At the r²SCAN level, AlF6Y [Fm-3m] ((001)-plane biaxial strain: +3%, cell clamped out of plane) (remark: without LO-TO splitting) shows a maximum zone-center phonon frequency (no LO-TO splitting) of 611 cm^-1. At the GGA-PBEsol level, KRhSe2 [P-3m1] (remark: without LO-TO splitting) shows a maximum zone-center phonon frequency (no LO-TO splitting) of 240 cm^-1.